First-principles data

Formula  Symmetry  System  Theory  Remark  Result
(112̄0) Cs₂Rb₂HgBi₂ surface  R3̄m, no. 166  9.5 Å film  HSE  -  computed minimum vertical band gap 0.644 eV
Rh2CuAl  P4/mmm  -  r²SCAN  -  lattice parameter a 4.178 Å; lattice parameter c 2.961 Å
Zr₆Bi₂As  P31m, no. 157  P_Bi center, 1 in 6  r²SCAN  -  DOS within ~0.4 eV of EF 0.726 states/eV per atom
Cs₂SbOF₅  I4mm, no. 107  -  SevenNet-0 (machine-learned potential)  -  lowest zone-center optical phonon frequency (negative if imaginary) 12.54 cm^-1
(112̄0) Sr₂AgO₂Br surface  R3̄m, no. 166  6.0 Å film  HSE12s  -  ionization potential (IP) 4.9 eV
KH₄MnO₂Cl₃  P1̄, no. 2  -  HSE  -  computed largest gap near EF 5.070 eV; computed energy of the lowest unoccupied state relative to the highest occupied state 5.070 eV; maximum atom-resolved spin moment 4.417 μB
(112̄0) Ir₂PdNi surface  R3̄m, no. 166  8.1 Å film  vdW-DF-cx  -  DOS within ~0.2 eV of EF 1.582 states/eV per atom
Y₂CoNi₃As₄  C222, no. 21  Fe_Ni center (5-fold site), 1 in 9  r²SCAN  doubtful  DOS within ~0.4 eV of EF 0.360 states/eV per atom; near-EF spin polarization 2.24 %; total magnetization of the cell 3.547 μB; maximum atom-resolved spin moment 1.409 μB